Computed values

formula & symmetry & case & functional & remark & result \\
\hline
non-crystalline In–Ga–Zn oxide with [In]:[Ga]:[Zn] = 5:1:3 & - & Zn atom (bonded to 4 O; 3.74 Å from the defect) at an O vacancy (charge +2; the missing O was bonded to 2 In and 1 Zn; nearest metals Zn at 2.0 Å, In at 2.4 Å, In at 2.5 Å, In at 3.4 Å and In at 3.5 Å) & r²SCAN & not checked against measurements; a learned potential made the glass; without the cell's charged background, about 0.2 eV higher per unit of positive charge; with the core hole its sign may differ & initial-state Zn 1s binding-energy shift (relative to its element's mean in the defect-free film) 0.21 eV; initial-state Zn 1s binding-energy shift (relative to the same atom without the defect) 0.03 eV \\
an isolated pair of neutral Cu and Br atoms & - & lowest electronic state found, spin-unrestricted & scalar-relativistic r2SCAN & - & expectation value of S² (2 Å apart) 0.00 \\
ScNiB$_{4}$ & Pbam, orthorhombic & r2SCAN structure, axes c < a < b & GGA-PBEsol & - & ballistic conductance per area (across the (001) plane) 0.575 ×10¹⁵ S/m²; ballistic conductance per area (across the (100) plane) 0.435 ×10¹⁵ S/m²; ballistic conductance per area (across the (010) plane) 0.306 ×10¹⁵ S/m²; ballistic conductance per area (across the (110) plane) 0.406 ×10¹⁵ S/m²; ballistic conductance per area (across the (101) plane) 0.548 ×10¹⁵ S/m²; ballistic conductance per area (across the (011) plane) 0.563 ×10¹⁵ S/m² \\
polar orthorhombic (Pca21) Hf0.5Zr0.5O2 with Fe on 6.25% of the cation sites and compensating vacancies on 1.56% of the O sites & - & stress-free, one quasi-random Hf15Zr15Fe2O63 cell & HSE06 on r2SCAN+rVV10 geometries & not checked against measurements & calculated band gap (counting any defect levels) 3.72 eV \\
antipolar Pbca HfO$_{2}$ (011) slab in vacuum (8 cation layers) & - & indexed on a 10.0 × 5.2 × 5.0 Å cell, with 3 H2O taken up on each face per 72 Å² cell & r2SCAN+rVV10 & not checked against measurements & surface stress along the cell's 7.25 Å edge (positive if tensile) 2.26 N/m; surface stress perpendicular to the cell's 7.25 Å edge (positive if tensile) -0.72 N/m; magnitude of the shear surface stress along the cell's 7.25 Å edge 0.36 N/m \\
β-Si3N4(0001) with 6.0 NH2 and 6.0 NH per nm² & - & band of the wag of NH2 bonded to two Si (one mode per cell) at the reacting site before the step N-MoCl4* + NH3 → N-MoCl3(NH2)* + HCl (earlier: MoCl5 binds at N-H and loses Cl as HCl; one surface proton had also moved), 1.5 nm² cell & GGA-PBEsol & not checked against measurements & infrared intensity (per cell, field normal to the surface) 10 km/mol \\
an adatom of Sn on free-standing monolayer SnS (puckered) & - & - & r2SCAN+rVV10 & not checked against measurements & binding energy of the free neutral atom to the sheet (positive if bound) 1.82 eV \\
Mo native oxide, modeled as a-MoO$_{3}$ with 4.1 OH/nm² & - & MoO2Cl2 adsorbed on a full inhibitor layer of (dimethylamino)trimethylsilane (bound by SiMe3(NMe2) + H* → SiC3H9* + C2H7N; 2.7 per nm²), 1.46 nm² cell, gas at 10 Pa & transition-state theory on ωB97M-V//r2SCAN+rVV10 & not checked against measurements; a surface atom is drawn up, over an unknown barrier; one patch of a glass that a learned potential made; with estimated vibrations & log10 of the equilibrium fractional coverage by the intact molecule, ignoring reactions (400 °C) -10.8 \\
gaseous SbH & - & name: antimony monohydride & B2GP-PLYP-D3(BJ)//ωB97X-D3(BJ) & not checked against measurements & vertical ionization energy 8.58 eV; adiabatic ionization energy 8.58 eV; vertical electron affinity 1.16 eV; adiabatic electron affinity 1.17 eV; anion vertical detachment energy 1.16 eV \\
InGaZnO$_{4}$ in the amorphous phase & - & O atom (neighbours Ga at 1.85 Å (which has 4 O), Ga at 1.87 Å (3 O), Zn at 2.03 Å (4 O); 2.32 Å from the defect) at an O vacancy holding one H (charge -1; as H on metal; the missing O was bonded to 1 In, 1 Ga and 2 Zn; nearest metals Zn at 1.9 Å, Zn at 2.1 Å, In at 2.7 Å, Ga at 2.7 Å and Zn at 3.1 Å) & r²SCAN & such values missed their lab check; a learned potential made the glass; metals trap two of the electrons, and in HSE06 such forms are almost never as stable as charge +1 & quadrupole coupling C_Q of ¹⁷O 5.68 MHz; field-gradient asymmetry η 0.28 \\
aqueous cleavage of the Si-O bond of Si(OSi(OH)3)2(OH)-OSi(OH)3 (a cluster model of SiO2) by HF & - & 3 further explicit waters, etchant at 1 mol/L, associative path & ωB97M-V/SMD//B3LYP-D4 & this method missed its lab check; the change with temperature is unreliable & Gibbs energy barrier at 80 °C (largest rise from the reactants or any minimum reached first) 73.6 kJ/mol; log10 of the Eyring rate per bond in s⁻¹ (80 °C, 1 mol/L of etchant) 2.0 \\
elementary step MoOI$_{2}$* + * → MoOI* + I* on Mo(111) & - & - & harmonic transition-state theory on optB88-vdW//rev-vdW-DF2 & the same calculation in rev-vdW-DF2 missed its lab check on barriers & log10 of the backward rate constant in s⁻¹ (300 °C, per site at unit coverages) 9.3 \\
α-Al$_{2}$O$_{3}$ & R$\bar{3}$c, rhombohedral & Au$_{i}$, net spin 1 μB at charge +2 and 0 μB at charge +1 & DD-r2SCAN & the same atoms are lower as another defect; it has rearranged away from the named sites; such values missed their lab check & vertical emission energy if radiative (electron capture at charge +2) 4.48 eV; vertical photoionization energy (electron release from charge +1) 7.67 eV; vertical emission energy if radiative (hole capture at charge +1) 2.48 eV; vertical photoionization energy (hole release from charge +2) 5.67 eV \\
near-interface interstitial H atom in the Al$_{2}$O$_{3}$-on-Al$_{0.25}$Ga$_{0.75}$N(0001) stack & - & 5.0 Å into the amorphous Al2O3 from interface 1, the Ga face, (0001), of Al0.25Ga0.75N against Al2O3, bonded to 1 O at charge +1, bonded to 2 Al at charge -1 & TASK & one site in one model; a metastable level in HSE06; the H stays a proton, with its electrons on the stack's own atoms; its depth differs with its charge; the same calculation in HSE06 missed its lab check & transition level above valence band of Al0.25Ga0.75N (0/-1) 0.66 eV \\
zincblende AlAs & F$\bar{4}$3m, cubic & I$_{As}$, with the pure elements as reservoirs & rev-vdW-DF2 with HSE06 band edges & not converged with the cell's size; not checked against measurements & formation energy with Fermi level in mid gap 1.87 eV; most stable charge with Fermi level in mid gap 2 e \\
the reaction CH2NH* → CH2N* + H* on Ir(111) & - & - & harmonic transition-state theory on optB88-vdW//rev-vdW-DF2 & the same calculation in rev-vdW-DF2 missed its lab check on barriers & log10 of the forward rate constant in s⁻¹ (200 °C) 1.1; log10 of the forward rate constant in s⁻¹ (300 °C) 3.3; log10 of the forward rate constant in s⁻¹ (400 °C) 4.8; log10 of the backward rate constant in s⁻¹ (300 °C, per site at unit coverages) 2.1; log10 of the reaction probability per collision from the gas (300 °C) -0.2 \\